| formula | case | functional | remark | electric quadrupole coupling constant C_Q of the O-17 nucleus [MHz] |
|---|---|---|---|---|
| a-InGaZnO4 cooled at a rate of 270 × 10¹² K/s | O atom (bonded to 2 In, 1 Ga and 1 Zn; 3.42 Å from the defect) at an O vacancy (charge +2; the missing O was bonded to 3 In; nearest metals In at 2.3 Å, In at 2.5 Å, In at 2.7 Å, In at 3.2 Å and Ga at 3.5 Å) | HSE06 on r2SCAN geometries | such values missed their lab check; a learned potential made the glass | -2.31 |